Calculated properties

When BaCrS2 (space group P4/nmm) (ε_biax = +3% in the (001) plane) is calculated with HSE12s, the total magnetic moment per atom is 1.00 μB/atom. We ran r2SCAN+rVV10 on Co2Pt (space group Cmcm) (uniaxial strain ε = -1.2% along [100]) and found that its total magnetic moment per atom is 1.39 μB/atom. We ran HSE12s on Pb2FeTaO6 (space group Pmm2) (uniaxial strain ε = +1% along [001]) (remark: not the ground state) and found that its total magnetic moment per atom is 0.50 μB/atom. When Co3Ni (space group P63/mmc) (under 8 GPa pressure) is calculated with vdW-DF-cx, the total magnetic moment per atom is 1.34 μB/atom. We ran DFT (r2SCAN) on UPd2Al3 (space group P6/mmm) (remark: not the ground state) and found that its total magnetic moment per atom is 0.42 μB/atom. When Au2MnF6 (space group C2/m) is calculated with hybrid DFT (HSE06), the total magnetic moment per atom is 0.33 μB/atom. When V2MoSe4Te2 (space group P-6m2) is calculated with hybrid DFT (HSE06), the total magnetic moment per atom is 0.23 μB/atom. We ran WC on CsCl-type CoSi (space group Pm-3m) (ferromagnetic order) and found that its total magnetic moment per atom is 0.27 μB/atom. We ran AM05 on CoCrF6 (space group R-3) (remark: doubtful: the run may have ended in a false, metastable or unconverged electronic or spin state) and found that its total magnetic moment per atom is 0.03 μB/atom. We ran DFT-PBEsol on TaIrCo4 (space group F-43m) (+0.75% biaxial strain in the (001) plane) and found that its total magnetic moment per atom is 0.87 μB/atom. When CrSeBr (space group C2/m) (on the lattice of CrTeBr) is calculated with DFT (LDA), the total magnetic moment per atom is 1.00 μB/atom. We ran MGGAC on CMn2 (space group C2/m) (spins parallel) and found that its total magnetic moment per atom is 1.60 μB/atom.